First-principles data

- substitutional Ru on the Si sublattice at the Σ5 (310)/[001] STGB in fluorite NiSi2, substituting for Si 1.1 Å from the boundary plane, one solute atom per 0.92 nm²: r²SCAN (remark: not checked against measurements) segregation energy from substitutional solution in the NiSi2 bulk (negative when the solute is bound) 0.31 eV
- Mn substituting for Ni at the coincidence interface of Si-terminated NiSi2(111) with Ti-terminated TiN(111), substituting on the most compressed Ni site, one solute atom per 0.88 nm², matched at 7:12 surface cells, rotated by 10.9°, TiN strained by -2.8% and -2.8%: r²SCAN (remark: not checked against measurements; an idealized interface, with no sites tried inside the TiN) segregation energy from substitutional solution in the NiSi2 bulk (negative when the solute is bound) 0.83 eV